DFT results

* rhenium(III) chloride (ReCl3) (space group R-3m, rhombohedral): r2SCAN+rVV10 exfoliation energy (E_exf) 12.0 meV/Å², energy per atom required to isolate a layer from the bulk 45 meV atom⁻¹, monolayer E_vac − E_VBM 6.85 eV
* dithorium oxide phosphate (Th2O(PO4)2) (space group Cmce, orthorhombic), oxygen-site vacancy (VO), site 4a at 0 0 0, in the growth that favours it most: r2SCAN with HSE06 band edges formation energy in the +2 charge state with the Fermi level at the valence band maximum -4.95 eV, formation energy in the +1 charge state with the Fermi level at the valence band maximum -1.41 eV, formation energy in the 0 charge state with the Fermi level at the valence band maximum 3.98 eV, formation energy in the -1 charge state with the Fermi level at the valence band maximum 10.25 eV
* Rh2O3(II)-type aluminium oxide (100), outermost layer O, subsurface Al, from the bulk band edges: HSE conduction band minimum below the vacuum level 0.3 eV [experiment: Al2O3 (phase not stated): electron affinity 1.92 eV]
* hafnium zirconate (HfZrO4) (space group Pc, monoclinic), strontium-silicon pair (SrHf–SiHf), an ordered alloy: PBE0 (remark: the host may rearrange around Si_Hf–Sr_Hf(0)) E_bind for (Si_Hf-Sr_Hf)^{×} formed from Si_Hf^{×} + Sr_Hf^{×} (positive = bound) 1.71 eV
* alpha-dibismuth trimolybdenum dodecaoxide, chlorine at the oxygen position (ClO), site 4e at 0.38 0.21 0.43, in the growth that favours it most: r2SCAN with HSE06 band edges defect formation energy at mid-gap 0.41 eV
* Ba(NO3)Cl (space group Pnma), O vacancy, site 8d at 0.07 0.55 0.35: HSE (remark: further charges may be stable) E(2+/1+) - E_VBM 0.44 eV, E_CBM - E(2+/1+) 4.46 eV, E(1+/0) - E_VBM 1.15 eV, E_CBM - E(1+/0) 3.74 eV
* Ba2Mn2As2O (space group C2/m, monoclinic): r²SCAN magnetization M 0.0 μ_B/atom
* C15 Laves phase BaPd2 (100), outermost layer half a layer of Pd, subsurface Ba: r²SCAN outward displacement of the outermost Pd atoms relative to the slab centre -0.27 angstrom